* a single W adatom on Cu(111) with Cr in a quarter of its top layer: DFT (PBEsol) (remark: the same calculation in r2SCAN+rVV10 missed its lab check on metal adatoms; functionals disagree on its spin; the added element's arrangement is assumed) adsorption energy from the free atom (negative if bound) -5.792 eV
* one adsorbed Pb atom on an Au(111) substrate: RPBE (remark: the same calculation in r2SCAN+rVV10 missed its lab check on metal adatoms) adsorption energy from the free atom (negative if bound) -2.772 eV